Simulation summary

Q: What does LDA+SOC give for NiAs-type CrS (in the unit cell of NbS)?
A: The density of states N(E) averaged over approximately EF ± 0.2 eV is 1.238 states/eV per atom, the maximum spin magnetic moment on a single atom is 2.566 μ_B and the maximum absolute m_orb over all atomic sites is 0.021 μ_B.
In the lab, unstrained CrS (monoclinic, C2/c) shows an ordered moment of 3.4 μB (for Cr, neutron diffraction).